{"formula": "MgPt2Zn2Ga2", "sg": "R-3m", "case": "(11-20) surface, 10.8 Å film", "xc": "DFT (r2SCAN)", "surface energy σ [J/m²]": 1.17}